monoclinic AuCu₇Sn₈ (space group P2/m), neutral missing Cu atom (site 2 of 5), 32 atoms per supercell; r²SCAN; electronic DOS in a window of about ±0.4 eV centered on the Fermi energy: 0.324 states/eV per atom
Co2P2O7 (space group C2/m), Zn substituting for Co, 1 in 6; GGA-PBEsol; substitutional energy: -2.1 eV
Ca₂PbBr₆, Se dopant on a Br site (next to 1 Ca and 2 Pb) in a sheet, substituted fraction x = 1/18; GGA-PBEsol; total magnetic moment per cell: 1 μ_B; largest local magnetic moment (spin contribution): 0.363 μ_B
orthorhombic TaNb₅Mo₆ (space group Immm); vdW-DF3-opt1; electronic DOS in a window of about ±0.4 eV centered on the Fermi energy: 0.709 states/eV per atom
orthorhombic SrGaBi(100) (space group Pnma), 12.5 Å slab; PBEsol+D3(BJ); electronic DOS in a window of about ±0.2 eV centered on the Fermi energy: 0.355 states/eV per atom
HfTiNbMn3 (space group I4/mmm); r²SCAN (remark: doubtful); V/N: 15 Å^3/atom
Cu2FeSnS4 (space group I-42m), (100) surface, 8.1 Å film; HSE (remark: not the ground state; doubtful: it includes the strain energy of another functional's geometry); surface energy: 0.9 J m⁻²
Pd₃In₂Sb, (110)-oriented film, ~12 Å thick, indexed on the ordered crystal's axes, outermost In replaced by Tl; rVV10; electronic DOS in a window of about ±0.2 eV centered on the Fermi energy: 0.467 states/eV per atom
trigonal Ti₈Al₂C₃N₃ (space group P3̄m1); HSE; elastic modulus C33: 365.1 GPa; elastic modulus C44: 159.0 GPa; Poisson's ratio νH in the Hill approximation: 0.192
tetragonal NbSn₂(101) (space group I4/mcm), 4.3 Å slab; r²SCAN; WF: 4.4 eV
Co4AgSe8 (space group F-43m); PET-OMat-S (machine-learned potential); K0: 54 GPa
monoclinic Al₄B₂As₃Sb₃ (space group Cm); HSE; theoretical widest band gap in the vicinity of the Fermi level: 0.859 eV; theoretical energy separation between the highest filled and lowest empty states: 0.859 eV
cubic SiC₂N₄ (space group Pn3̄m), Ge dopant on a C site, substituted fraction x = 1/16; DD-PBE0; theoretical widest band gap in the vicinity of the Fermi level: 6.122 eV; theoretical energy separation between the highest filled and lowest empty states: 6.122 eV
rhombohedral Na₄In₃RhSe₈ (space group R3̄m); r²SCAN; energy relative to the composition-weighted average of NaRhSe₂ and NaInSe₂ in their R3̄m forms: 12.48 meV/atom
monoclinic W₃VS₄Se₄ (space group Cm), neutral S on the Se site (site 4 of 4), 24-atom cell, chemical potentials of the pure elements; HSE06+D3(BJ) (remark: doubtful: it includes the strain energy of another functional's geometry); formation energy E_f: -0.5 eV
monoclinic Ag₂SiS₃ (space group Cc), Pt dopant on an Ag site (site 1 of 2), substituted fraction x = 1/12; DFT-LDA; theoretical widest band gap in the vicinity of the Fermi level: 0.588 eV; theoretical energy separation between the highest filled and lowest empty states: 0.103 eV